[r2SCAN] Mn3Ga in I4/mmm: bulk modulus = 76 GPa
[r2SCAN] Mg2GeSe3 in P-3m1: shear modulus = 42 GPa, Young's modulus = 104 GPa
[r2SCAN] Li5Ni3N3 in P-62m: bulk modulus = 83 GPa
[LDA] W5Si3 in P4/nmm: shear modulus = 175 GPa, Young's modulus = 435 GPa
[r2SCAN+rVV10, against HSE06's band edges] Mg2HgTe3 in Pnnm, Li on Mg's site: defect's donor level, below the conduction-band bottom = 1.53 eV, defect's acceptor level, above the valence-band top = 0.41 eV, defect's deepest level, from the nearer band edge = 0.41 eV
[r2SCAN] Ni3Pd2Ga10 in R-3m: volume = 15.8 Å³/atom
[r2SCAN] CuSc5S8 in F-43m, (310) surface: surface energy = 0.66 J/m2
[r2SCAN] Na11CuC12O12N12 in C2: net moment = 0.00 μB/atom
[r2SCAN+rVV10] Ca3Sn2O7 in Cmc21: density = 5.03 g/cm³, energy above competing phases = 27 meV/atom, cohesive energy = 5.48 eV/atom
[r2SCAN+rVV10] In2Ta4N5 in P-6m2: energy of formation = -1.00 eV/atom
[r2SCAN] RbSc3O5 in R32: density = 4.07 g/cm³, energy above competing phases = 57 meV/atom, cohesive energy = 6.41 eV/atom
[the study of a defect in HSE06 (with r2SCAN's lattice and size correction)] BaTiTeO6 in Pnma, missing oxygen atom: distance of the anion vacancy's deepest level from a band edge, by HSE06 = 1.72 eV, defect's donor level by HSE06, below the conduction-band bottom = 1.73 eV